Computed values

| formula | symmetry | functional | remark | E_mix (ref. ZrSeTe and HfSeTe, both P3m1) [meV/atom] |
|---|---|---|---|---|
| HfZr2Se3Te3 | P31m | HISS+SOC | doubtful: it includes the strain energy of another functional's geometry | -0.070 |